First-principles data

Hf2AlGe3 (space group Amm2) by r2SCAN → CIELAB lightness L* 77, colour parameter a* -1, b* (CIELAB color) 0.00, C*ab 1
C15H15IN2O4 (space group #9) by HSE06 → calculated direct gap Eg^dir 3.35 eV, calculated Eg (with SOC) 3.30 eV, calculated lowest direct bandgap including spin-orbit interaction 3.33 eV
RhPd2Ga3 (space group #123) by r2SCAN → real dielectric function ε1(633 nm) -5.8, imaginary permittivity ε″ at 633 nm 11
MnNb3O8 (space group #8) by r2SCAN+U → energy separation between the spin-up and spin-down valence band maxima 1.97 eV, energy separation between the spin-up and spin-down conduction band minima 0.07 eV
La4N2SeS2 (space group #12) by r2SCAN+rVV10 → principal component of the electric field gradient at the sulfur site -1.95 ×10²¹ V/m², EFG asymmetry parameter η at the S site 0.46, modulus of the sulfur nuclear quadrupole coupling e²Qq/h 3.27 MHz, max. NQR freq. (S) 1.69 MHz
SrMg2Zn2Sn2 (space group #166) by r2SCAN → single-crystal elastic constant C11 78.4 GPa, single-crystal elastic constant C12 35.0 GPa, single-crystal elastic constant C13 22.5 GPa, single-crystal elastic constant C33 76.9 GPa, single-crystal elastic constant C44 29.8 GPa, single-crystal elastic constant C14 13.2 GPa
Mn4OF8 (space group #9) by r2SCAN+U → single-crystal elastic constant C46 -0.7 GPa
LiAgV2O4F4 (space group P2/c) by r2SCAN → effective mass mn* for electrons 2° away from the c axis 9.2 m_e, electron effective mass along the b axis 33 m_e
KPbPuCl6 (space group #102) by r2SCAN+rVV10 shifted to the HSE06 gap → static refractive index n(0) 1.69, high-frequency dielectric constant 2.87, refractive index n (λ = 589 nm) 1.72, long-wavelength birefringence 0.038, birefringence value (Δn) at λ = 589 nm 0.040, Abbe's number 41
Ac2O2Se (space group #164) by r2SCAN → dE_g/dP 40.8 meV/GPa, calculated slope of Eg versus the natural logarithm of volume -3.62 eV, calculated aV (lowest direct gap) -3.91 eV, K 88.6 GPa
C12H26Br2CaN6O8 (space group P-1) by r2SCAN+rVV10 → dE_g/dP -73.4 meV/GPa, calculated slope of Eg versus the natural logarithm of volume 1.21 eV, calculated aV (lowest direct gap) 1.16 eV, K 16.5 GPa
Na3Li2AlSi2O8 (space group #64) by r2SCAN → density-of-states mass of conduction electrons 0.50 m_e, conduction band effective density of states Nc at 300 K 8.8e+18 per cm³, energy separation between the two lowest conduction bands 1.37 eV, valence-band hole effective mass 14 m_e, hole DOS effective mass 11 m_e, effective density of states in the valence band at 300 K 9.7e+20 per cm³
Tl2SrF8 (space group #12) by r2SCAN → density-of-states mass of conduction electrons 0.45 m_e, conduction band effective density of states Nc at 300 K 7.5e+18 per cm³, energy separation between the two lowest conduction bands 2.20 eV, valence-band hole effective mass 10 m_e, hole DOS effective mass 20 m_e, effective density of states in the valence band at 300 K 2.3e+21 per cm³
Nb6MnFe (space group I4/mmm) by r2SCAN → volume per atom 16.6 A^3/atom
Li2NiMn2TiO8 (space group #12) by r2SCAN+U → valence-band separation Ev1 − Ev2 within the VBM spin channel 0.46 eV
Sr2Pt3InSi4 (space group #115) by r2SCAN → bulk resistivity times mean free path along the axis where the product is largest 23.4 ×10⁻¹⁶ Ω m²